Cu, vacancy-mediated vanadium diffusion on the copper sublattice, path: the lowest for long-range travel / PBEsol (remark: this method missed its lab check) / lowest principal value of the elastic dipole difference, saddle point minus orientation-averaged ground state (positive = expansive): -1.2 eV / intermediate principal value of the saddle-point elastic dipole tensor relative to the orientation-averaged ground state (positive = expansive): 0.1 eV / largest eigenvalue of ΔPij = Pij(saddle) − ⟨Pij(ground state)⟩ averaged over orientations (positive for lattice expansion): 6.0 eV
Si(100)-(2×1), with one Cl on each dimer atom, reaction SnCl4 → SnCl3* + Cl* (opening one of the surface's Si-Si bonds), 1.18 nm² cell, gas at 10 Pa / transition-state theory on HSE06-D3(BJ)//r2SCAN+rVV10 (remark: r2SCAN+rVV10 missed its lab check on sticking probabilities; a lower path may exist; its electronic state is in doubt; the product can fall back, so it assumes a further step that takes 1 s) / lg(r_net / s⁻¹) per site, competing pathways excluded, T = 150 °C: -27.4 / lg(r_net / s⁻¹) per site, competing pathways excluded, T = 250 °C: -24.5 / lg(r_net / s⁻¹) per site, competing pathways excluded, T = 350 °C: -22.6 / lg(r_net / s⁻¹) per site, competing pathways excluded, T = 450 °C: -21.2
Ru-doped Rh(110) (one substitutional Ru in the topmost layer) / r2SCAN+rVV10 on rescaled rev-vdW-DF2 geometries (remark: the same calculation in rev-vdW-DF2 missed its lab check on pure metals) / substitution energy of Ru for Rh relative to bulk Ru and bulk Rh: 0.40 eV / energy of segregation from the corresponding site 5.2 Å deep to this site (negative if favorable): 0.36 eV
amorphous InGaZnO4 with a low mass density of 4.75 g cm⁻³, In atom (bonded to 5 O; 3.90 Å from the defect) at an O vacancy holding one H (charge -1; as H on metal; the missing O was bonded to 1 Ga and 3 Zn; nearest metals Ga at 1.7 Å, Zn at 1.8 Å, Zn at 2.1 Å, Ga at 3.7 Å and In at 3.7 Å) / r²SCAN (remark: such values missed their lab check, which had only other elements; a learned potential made the glass; it may ionize in a larger cell; metals trap two of the electrons, and in HSE06 such forms are almost never as stable as charge +1) / ¹¹⁵In C_Q: -267 MHz / quadrupolar asymmetry parameter ηQ: 0.64
clean Mo(110) surface, reaction Ru(C6H6)(chd) → Ru(C6H6)* + chd* (Ru(C6H6)(chd) = (benzene)(1,3-cyclohexadiene)ruthenium), supercell area of 1.12 nm² / rev-vdW-DF2//r2SCAN+rVV10 (remark: r2SCAN+rVV10 missed its lab check on barriers; from a constrained structure, not a true saddle) / transition-state energy relative to the separated reactants: -3.69 eV
the aqueous conversion of [Y(HO2)3(H2O)3] (roughly capped square antiprismatic, singlet, ligand bound by 3 O and 3 OH, protonated at coordinated O ×3) to [Y(HO2)3(H2O)2] (dodecahedral, singlet, ligand bound by 3 O and 3 OH, protonated at coordinated O ×3), balanced by liquid water; ligand, in any protonation state: peroxide / LC-ωPBE-D3(BJ)/SMD//B3LYP-D4 with no outer waters (remark: not checked against measurements) / standard Gibbs free energy change at 25 °C: 4.0 kJ/mol
the reaction MoF6* → MoF5* + F* on Mo/N-terminated β-Mo2N(001) / optB88-vdW//rev-vdW-DF2 (remark: the same calculation in rev-vdW-DF2 missed its lab check; the barrier may be too low, as DFT didn't follow the whole path) / Ea from the adsorbed reactant: 0.18 eV / Ea,app (from the gas-phase reactant): -3.87 eV
short-circuited Pt(001)/BaTiO3(001)/Pt(001) capacitor with a tetragonal P4mm film, 25 cation planes thick, ending in TiO2, fcc Pt strained to fit the film, abrupt single-domain model / r2SCAN+rVV10 (remark: not checked against measurements; carriers spilled into the film in r2SCAN+rVV10, so barriers and fields reflect a pinned band edge, not the interface) / P⊥(mid-film)/P⊥(bulk): 85 %